Computed values

Task: estimate the r2SCAN+rVV10 result for Ni4CuRhAl8 (Cmmm, #65).
Answer: D(E) averaged from about 0.4 eV below to about 0.4 eV above EF 0.675 states/eV per atom

Task: estimate the DFT-HSE06 result for the (0 1 0) K2BeO2 surface (P2_1/c, #14) (film thickness 11.5 Å).
Answer: calculated smallest direct gap 3.195 eV

Q: What does DFT-r2SCAN give for MgScRh4 (F-43m, #216)?
A: The a-axis lattice constant is 7.273 Å.

Task: estimate the DFT-r2SCAN result for Co5Ga3Sn2 (P2_1/m, #11).
Answer: a-axis lattice constant 4.076 Å, unit cell dimension b 11.12 Å and cell parameter along the c axis 6.424 Å

Task: estimate the DFT-HSE06 result for a neutral H interstitial in Sr2PtPd3 (R-3m) (24-atom cell).
Answer: D(E) averaged from about 0.4 eV below to about 0.4 eV above EF 0.312 states/eV per atom

Task: estimate the BEEF-vdW result for the (1 0 0) Ir3Co surface (Imm2, #44) (film thickness 8.1 Å) (remark: doubtful: it includes the strain energy of another functional's geometry).
Answer: surface energy per unit area 2.97 J m⁻²

Task: estimate the vdW-DF2 result for magnesium on the zinc site in BaLaZn2Si2 (P-3m1, #164) (site fraction 1/8) (remark: doubtful: it includes the strain energy of another functional's geometry).
Answer: substitution energy E_sub 0.38 eV

Task: estimate the GW (G₀W₀@r2SCAN) result for the (1 0 0) rutile PbO2 surface (film thickness 5.0 Å).
Answer: calculated electronic band gap 2.22 eV
Measurements on bulk PbO2 (β, P42/mnm) find an optical gap of 1.7 eV.